Crystal & System & Theory & Remark & Result \\
\hline
Ga$_{2}$O$_{3}$ in non-crystalline form & one Ne atom, at one cell's lowest site, centred 2.45 Å from the nearest atom of the undisturbed glass, closest contact Ne to O 2.57 Å, at rest & r2SCAN+rVV10 & a learned potential made the glass & harmonic wavenumber of the guest with the glass held still (highest mode) 170 cm-1; harmonic wavenumber of the guest with the glass held still (2nd highest mode) 160 cm-1; harmonic wavenumber of the guest with the glass held still (3rd highest mode) 140 cm-1 \\
amorphous GeS2 & one triplet O2 molecule, at one cell's lowest site, centred 3.74 Å from the nearest atom of the undisturbed glass, closest contact O to S 3.37 Å, at rest & r2SCAN+rVV10 & a learned potential made the glass; the search can miss sites where the gas takes an electron or reacts & harmonic wavenumber of the guest with the glass held still (highest mode) 1620 cm-1; harmonic wavenumber of the guest with the glass held still (2nd highest mode) 50 cm-1; harmonic wavenumber of the guest with the glass held still (3rd highest mode) 50 cm-1; harmonic wavenumber of the guest with the glass held still (4th highest mode) 40 cm-1; harmonic wavenumber of the guest with the glass held still (5th highest mode) 30 cm-1 \\
SnO$_{2}$ in non-crystalline form & one triplet O2 molecule, at one cell's bottleneck, centred 1.37 Å from the nearest atom of the undisturbed glass, closest contact O to Sn 2.18 Å, at the transition state & r2SCAN+rVV10 & a learned potential made the glass; bonds of the glass change; the search can miss sites where the gas takes an electron or reacts; what the saddle joins is unconfirmed; the barrier is only a lower bound for its path; the gas is partly an ion, which semilocal DFT favours; some of the gas's spin passes to the glass; a lower path may be missing & harmonic wavenumber of the guest with the glass held still (highest mode) 1110 cm-1; harmonic wavenumber of the guest with the glass held still (2nd highest mode) 450 cm-1; harmonic wavenumber of the guest with the glass held still (3rd highest mode) 330 cm-1; harmonic wavenumber of the guest with the glass held still (4th highest mode) 320 cm-1; harmonic wavenumber of the guest with the glass held still (5th highest mode) 250 cm-1 \\